Calculated properties

Formula & Symmetry & System & Method & Remark & Result \\
\hline
ReWTe$_{4}$ & P-6m2, hexagonal & - & rev-vdW-DF2 & - & V/N 25.7 Å3/atom \\
hcp Pd & P63/mmc & - & DFT-PBEsol & - & minimum optical phonon frequency ω$_{min}$ at the Γ point (imaginary modes negative) 72.53 cm-1 \\
Co$_{3}$Ti$_{3}$Ge$_{2}$Si & P-62m, hexagonal & - & PW91 & - & net magnetic moment μ 0.03 μB per atom \\
BaSnHf2O6 & P4/mmm & - & DFT-PBEsol & - & crystal density 8.386 g cm⁻³; ⟨d$_{NN}$⟩ 2.226 Å; lattice parameter a 4.126 Å; lattice parameter c 8.246 Å; mean bond length between the Hf site and its 6 nearest neighbours 2.063 Å \\
rhombohedral CsGeBr$_{3}$ & R3m, rhombohedral & +0.75% shear strain between [0001] and [11-20] & DFT (LDA) & - & calculated minimum direct band gap 0.584 eV \\
Cu$_{3}$Fe$_{3}$Se$_{4}$ & Cm, monoclinic & - & revTPSS & - & electronic DOS in a window of about ±0.2 eV centered on the Fermi energy 0.652 states/eV per atom; spin polarisation of the electronic states near the Fermi level 1.56 %; largest on-site spin moment 2.404 Bohr magnetons \\
Pb5SnS4Se2 & C2/m & +1.5% uniaxial strain along [010] & DFT-PBE & - & V/N 27.9 Å3/atom \\
ordered Cd$_{0.5}$Zn$_{0.5}$C$_{2}$N$_{2}$S$_{2}$ & I-4, tetragonal & +1.2% uniaxial strain along [001] & DFT-PBEsol & - & V/N 20.5 Å3/atom \\
NiCoSi$_{4}$ & P4/mmm, tetragonal & at 1.5 GPa & CHGNet 0.3.0 (machine-learned potential) & - & V/N 12.9 Å3/atom \\
Zn$_{6}$CdO$_{7}$ & Imm2, orthorhombic & +2.4% biaxial strain in the (010) plane & DFT-PBEsol & doubtful: the gap is so narrow that the bands may be inverted & hole conductivity effective mass (directional harmonic mean) 0.181 m_e \\
PbZn & P-6m2, hexagonal & on the lattice of CdPb & DFT-PBEsol & - & ⟨d$_{NN}$⟩ 3.282 Å; mean bond length between the Zn site and its 12 nearest neighbours 3.331 Å \\
InSb & P4/mmm, tetragonal & - & DFT-PBE & doubtful & electronic DOS in a window of about ±0.2 eV centered on the Fermi energy 0.543 states/eV per atom; average v$_{F}$ 10.45 10⁵ m/s \\
TiGe3O8 & C2/m & +2% biaxial strain in the (010) plane, other dimensions held & r2SCAN+rVV10 & - & calculated minimum direct band gap 2.391 eV \\
ordered Si$_{0.5}$Ge$_{0.25}$Sn$_{0.25}$ & P-4m2, tetragonal & -2% biaxial strain in the (001) plane & DFT-PBEsol & - & minimum optical phonon frequency ω$_{min}$ at the Γ point (imaginary modes negative) 66.27 cm-1 \\
NiCoRuSi$_{6}$ & P3m1, trigonal & - & DFT (r2SCAN) & - & electronic DOS in a window of about ±0.2 eV centered on the Fermi energy 0.327 states/eV per atom \\
ordered AlAs$_{0.5}$Sb$_{0.5}$ & R3m, rhombohedral & - & DFT-PBE & - & minimum optical phonon frequency ω$_{min}$ at the Γ point (imaginary modes negative) 60.05 cm-1 \\